Simulation summary

DFT (PBE) run on Na3Ag2Cl5 (Immm), (010) facet, t_film = 11.0 Å finished: electron affinity = 3.0 eV
DFT (PBEsol) run on calcium iridate (Cmcm), neutral Ca vacancy, 30-atom cell, μi = μi(pure element) finished: formation energy = 6.0 eV